Calculated properties

Formula & Space group & Case & Functional & Remark & Result & experimental value \\
\hline
Zn3Ga & Pm-3m & - & r2SCAN meta-GGA & - & average volume per atom 15 Å^3/atom & - \\
Na2GeTe4 & P2_1/c & - & HSEsol & - & calculated E_gap 1.2 eV & - \\
Al11O15N & Cm & - & r²SCAN+rVV10 & - & shear modulus 123 GPa; E 310 GPa & - \\
SmAu3Al7 & R-3c & - & r2SCAN meta-GGA & 4f levels left out & calculated E_gap 0.0 eV & - \\
Bi14CrO24 & P1 & - & r2SCAN meta-GGA & - & average volume per atom 17 Å^3/atom & - \\
Sr12Zn2Co6O25 & C2/m & temperature: 1200 & PET-OMat, by classical dynamics at 300 K & - & linear thermal expansion coefficient at 300 K from molecular dynamics with a universal interatomic potential 21.5 ppm/K & - \\
ScIn3S6 & R3 & - & r²SCANh & - & formation energy per atom -1.1 eV atom⁻¹ & - \\
Li2MnH4 & Cmmm & - & r2SCAN meta-GGA & - & average H2 desorption energy for complete release 1.03 eV per molecule; theoretical weight loss on complete H2 release 5.53 % & - \\
Fe3Co4Al & P4/mmm & - & r²SCAN+DMFT at 600 K with a fixed double counting & - & spectral weight on magnetic ions normalised to the total at the poorer edge of the DMFT energy gap, assigned 0 if there is no gap or a broad band sets it 0.00 % & - \\
half-Heusler PrPtBi & - & - & r2SCAN meta-GGA & 4f moments left out & net spin moment 0.0 μB/atom & - \\
Zn2SeS(112) surface & P-4m2 & - & r2SCAN meta-GGA & - & semilocal IP 6.08 eV; electron affinity Eea calculated with a semilocal XC functional 3.91 eV & - \\
molybdenum diphosphide & Cmc2_1 & - & r2SCAN meta-GGA & - & average discharge voltage to a 0.05 V cutoff vs. Li metal 0.79 V; capacity for lithium uptake on discharge to 0.05 V 1018 mAh/g; volume expansion on discharge to 0.05 V vs. Li metal 200 % & - \\
LiNbO3-type magnesium metatitanate & R3c & - & r2SCAN meta-GGA & - & density 3.92 g/cm^3; energy relative to competing phases 21 meV/atom; E_coh 6.20 eV atom⁻¹ & MgTiO3 (R-3): density 4 g/cm³ \\
V7W2Mo2 & C2/m & - & r2SCAN meta-GGA & - & density 9.77 g/cm^3; energy relative to competing phases 5 meV/atom; E_coh 5.53 eV atom⁻¹; Fermi-level density of states 0.97 per eV per atom & - \\
Sc4CoGe8 & Pmm2 & - & PBEsol+DMFT at 600 K with a fixed double counting, paramagnetic & - & paramagnetic DMFT band gap 0.0 eV; ratio of the DMFT effective mass to the band mass 1.10; γ_DMFT per f.u. 13.9 mJ/(mol K²); highest DMFT-calculated instantaneous local moment along the quantization axis 1.34 μB; maximum single-axis long-lived local moment of the paramagnetic phase from DMFT 0.10 μB & - \\
BiIn2Se4I & Pnma & - & HSE06, with r²SCAN's spin-orbit correction & - & calculated band-gap energy (Eg) in the PV cell 1.77 eV & - \\